First-principles data

We ran r2SCAN with semicore states on a Zn atom (bonded to 4 O at 1.87 to 2.10 Å) in amorphous InGaZnO4 generated with a cooling rate of 3 K/ps (defect-free, melt-quenched sample 1) (remark: such values missed their lab check; a learned potential made the glass) and found that its ⁶⁷Zn quadrupolar coupling constant C_Q is 24.7 MHz.